Calculated properties

Q: What does r²SCAN give for Ga_As near the Al2O3/cation-terminated In0.5Ga0.5As(001) interface (in In0.5Ga0.5As, 4.7 Å from Al2O3/In0.5Ga0.5As interface 2, lower cation-terminated In0.5Ga0.5As(001) face, site coordinated by 2 Ga and 2 In) (remark: one site in one model; one charge is only metastable; not converged with the cell's size; the same calculation in HSE06 missed its lab check)?
A: The ε(+2/+1) − E_VBM, In0.5Ga0.5As is -0.43 eV and the ε(+1/0) − E_VBM, In0.5Ga0.5As is -0.20 eV.